According to r2SCAN+rVV10, AgF3Mg (Pnma) has a calculated band gap of 2.69 eV.
At the r2SCAN level, C2Nb3PbS2 (R-3m) shows a K0 of 133 GPa.
At the r2SCAN+rVV10 level, Mn2PSiTa2 (Pmc21) shows a max. atomic moment of 2.29 μB, a spontaneous magnetization of 0.00 T, a spin polarization ratio at the Fermi energy (absolute value) of 0.00 % and an energy gain of the FM state over the most stable alternative spin configuration of -42 meV per magnetic atom.
At the the study of adsorption in BEEF-vdW (on RPBE's structures) level, the (100) surface of Ge3Ru2O10 (Cmmm) (slab: large) shows a standard deviation of the hydrogen adsorption energy over the BEEF-vdW ensemble of 0.13 eV, a σ(E_ads) of OH from the BEEF-vdW ensemble of 0.24 eV and a Bayesian error estimate (BEEF-vdW) for the difference in hydrogen and OH adsorption energies of 0.30 eV.